Computed values

formula & space group & functional & bulk modulus B [GPa] \\
\hline
Ag2Ga9Mg3 & C2/m & GGA-PBEsol & 67 \\